DFT results

| formula | space group | case | functional | remark | result |
|---|---|---|---|---|---|
| orthorhombic TiMnFePt | Pmmm | -2.4% axial strain in the [001] direction | DFT (PBEsol) | - | lattice parameter a 3.504 angstrom; unit-cell edge length b 3.877 angstrom; c 3.879 angstrom; ρ 11.14 g/cm^3; mean nearest-neighbour distance 2.613 angstrom; shortest bond length from Fe to its first coordination sphere 2.613 angstrom |
| FeCoPtAu5 | Pmm2 | - | TM | - | DOS within ~0.2 eV of E_F 0.546 states/eV per atom; spin polarisation near the Fermi level -52.32 %; largest atomic spin magnetic moment 3.029 μB |
| tetragonal Ni5FeCo4 | P4/mmm | lattice parameters set to Mn5FeCo4 values | DFT (LDA) | - | DOS within ~0.2 eV of E_F 1.872 states/eV per atom; spin polarisation near the Fermi level -77.50 %; largest atomic spin magnetic moment 2.792 μB |
| SiH4 | C2/c | - | rev-vdW-DF2 | doubtful: two programs disagree under rev-vdW-DF2 | cell volume per atom 12.5 A^3/atom |
| stannite Cu2HgSnS4 | - | - | rSCAN | doubtful: it includes the strain energy of another functional's geometry | heat of formation -0.40 eV atom⁻¹ |
| hexagonal HgTe | P63/mmc | 0.5 GPa | DFT (PBEsol) | - | DOS within ~0.2 eV of E_F 0.520 states/eV per atom |
| TiMoTaC3 | P3m1 | -1% uniaxial strain along [0001] | M11-L | - | DOS within ~0.2 eV of E_F 0.423 states/eV per atom |
| HfTa3Nb3C7 | R3m | - | GAM | - | calculated bandgap energy 0.00 eV |
| monoclinic AlMo | C2/m | - | DFT (r2SCAN) | - | cell volume per atom 15.2 A^3/atom |
| monoclinic MgAg2SiTeSe3 | Cm | Cm site ordering, fraction of unlike pairs = 67% | DFT (PBEsol) | - | cell volume per atom 25.9 A^3/atom |
| β-V2O5 | - | (001) in-plane biaxial strain of -1% | r2SCAN+D3(BJ) | - | longest V–neighbour distance in the first coordination sphere 1.850 angstrom; relative change in the (001) interplanar spacing 1.213 % |
| monoclinic FeCoPd4Ni5 | Cm | (001) in-plane biaxial strain of -1.5% | DFT (PBEsol) | - | cell volume per atom 12.0 A^3/atom |